Calculations on a surface Mo atom (bonded to H and 10 Mo, and to B of the adsorbate; level with the adsorbate-free surface's top heavy atom; one of 3 alike) beside intact adsorbed BH3 on bare Mo(110) (coverage 0.89 per nm²) with PBEsol ΔSCF on r2SCAN+rVV10 geometries (remark: its lab check passed, but had no case like this) yield a Mo 3d5/2 BE (vs. EF, one-point calibration to experiment) of 227.73 eV and a Mo 3d5/2 relative binding energy (substrate line set to zero) of -0.16 eV.